We ran mBEEF on Sr2Ru4Si2AsP (Amm2) (-2% uniaxial strain along [010]) and found that its cell volume per atom is 18 Å^3/atom.